DFT results

Compound  Case  Method  Remark  ETS(covered) − ETS(clean), both relative to the gas phase [eV]
formation of CHOH* and O* from HCOOH* on the Mo(321) slab with Cp preadsorbed at a surface density of 2.4 nm⁻²  A = 1.67 nm²  optB88-vdW//rev-vdW-DF2  the same calculation in rev-vdW-DF2 missed its lab check on clean surfaces' barriers; the layer has a lower arrangement that the search missed; the clean surface's cell may differ in width  -0.17
reaction Ir(C2H4)2(acac)* + O* → Ir(CH3C(O)CC(CH3)O)(C2H4)2* + OH* on Ir(211) precovered with 7.7 O per nm²  1.82 nm² cell, acac: acetylacetonate  rev-vdW-DF2  this method missed its lab check on clean surfaces' barriers; the barrier may be too high, as the path starts above the reactants' lowest state; the clean surface's cell may differ in width; it binds differently on the clean surface  3.17
the reaction Ru(C2H5)Cp(CO)2* → Ru(C2H5)Cp(CO)* + CO* on Ru(10-15) precovered with 8.9 O per nm²  1.69 nm² cell  r2SCAN+rVV10//rev-vdW-DF2  the same calculation in rev-vdW-DF2 missed its lab check on clean surfaces' barriers; the layer has a lower arrangement that the search missed; the barrier may be too high, as the path starts above the reactants' lowest state; the layer rearranges into a higher form than its reference, and a lower one may exist; the search may have missed a lower arrangement of the layer; it binds differently on the clean surface  2.47